crystal; space group; experimental value; functional; result
Mg2 Se1 Te1; I-42d, #122; -; r2SCAN+rVV10; "average linear thermal expansion coefficient at 1000 K 6.5 ppm/°C; average linear thermal expansion coefficient at 1300 K 6.5 ppm/°C"
Al16 Ru7 Sc6; Fm-3m, #225; -; r2SCAN; "average linear thermal expansion coefficient at 1000 K 10.1 ppm/°C; average linear thermal expansion coefficient at 1300 K 10.2 ppm/°C"
C40 TaSi2; P6222; linear thermal expansion coefficient = 8.8 10⁻⁶/K (298 K); r2SCAN; "average linear thermal expansion coefficient at 100 K 3.3 ppm/°C; average linear thermal expansion coefficient at 200 K 6.1 ppm/°C; average linear thermal expansion coefficient at room temperature 7.2 ppm/°C; average linear thermal expansion coefficient at 400 K 7.6 ppm/°C; average linear thermal expansion coefficient at 500 K 7.8 ppm/°C; average linear thermal expansion coefficient at 700 K 8.0 ppm/°C"
strontium zincate; Pnma, #62; -; r2SCAN; average linear thermal expansion coefficient at 1000 K 13.0 ppm/°C
Al2 Y3; P4_2/mnm, #136; -; r2SCAN; "average linear thermal expansion coefficient at 1000 K 12.1 ppm/°C; average linear thermal expansion coefficient at 1300 K 12.3 ppm/°C"
Nb3 O6 Ti1; R-3, #148; -; r2SCAN+U; "average linear thermal expansion coefficient at 1000 K 6.4 ppm/°C; average linear thermal expansion coefficient at 1300 K 6.5 ppm/°C"
Mg1 O4 Zn3; Cm, #8; -; r2SCAN; average linear thermal expansion coefficient at 1300 K 6.7 ppm/°C
hexagonal niobium disilicide; -; -; r2SCAN; "average linear thermal expansion coefficient at 1000 K 8.5 ppm/°C; average linear thermal expansion coefficient at 1300 K 8.6 ppm/°C"
β-MoGe2; I4/mmm; -; r2SCAN; "average linear thermal expansion coefficient at 100 K 5.7 ppm/°C; average linear thermal expansion coefficient at 200 K 8.6 ppm/°C; average linear thermal expansion coefficient at room temperature 9.4 ppm/°C; average linear thermal expansion coefficient at 400 K 9.7 ppm/°C; average linear thermal expansion coefficient at 500 K 9.9 ppm/°C; average linear thermal expansion coefficient at 700 K 10.1 ppm/°C"
SrTa4O11; P6322; -; r2SCAN; "average linear thermal expansion coefficient at 1000 K 6.3 ppm/°C; average linear thermal expansion coefficient at 1300 K 6.4 ppm/°C"
V3S4; P63/m; -; r2SCAN; "average linear thermal expansion coefficient at 100 K 5.7 ppm/°C; average linear thermal expansion coefficient at 200 K 10.4 ppm/°C; average linear thermal expansion coefficient at room temperature 12.0 ppm/°C; average linear thermal expansion coefficient at 400 K 12.7 ppm/°C; average linear thermal expansion coefficient at 500 K 13.1 ppm/°C; average linear thermal expansion coefficient at 700 K 13.5 ppm/°C"
C1 Si7; P-43m, #215; -; r2SCAN; "average linear thermal expansion coefficient at 100 K 0.1 ppm/°C; average linear thermal expansion coefficient at 200 K 1.9 ppm/°C; average linear thermal expansion coefficient at room temperature 3.3 ppm/°C; average linear thermal expansion coefficient at 400 K 4.0 ppm/°C; average linear thermal expansion coefficient at 500 K 4.4 ppm/°C; average linear thermal expansion coefficient at 700 K 4.8 ppm/°C"
diamond cubic Si; Fd-3m; -; r2SCAN; "average linear thermal expansion coefficient at 1000 K 4.3 ppm/°C; average linear thermal expansion coefficient at 1300 K 4.3 ppm/°C"
2H-niobium(IV) selenide; -; -; r2SCAN+rVV10; "average linear thermal expansion coefficient at 1000 K 7.0 ppm/°C; average linear thermal expansion coefficient at 1300 K 6.3 ppm/°C"
N3 O1 Ti4; Pm-3m, #221; -; r2SCAN; "average linear thermal expansion coefficient at 1000 K 10.3 ppm/°C; average linear thermal expansion coefficient at 1300 K 10.5 ppm/°C"
ordered inverse spinel dizinc titanate; -; -; r2SCAN; "average linear thermal expansion coefficient at 1000 K 10.6 ppm/°C; average linear thermal expansion coefficient at 1300 K 10.7 ppm/°C"